1. NiSb (P6$_3$/mmc), keeping the PdSb lattice: r2SCAN magnetization M 0.00 μB per atom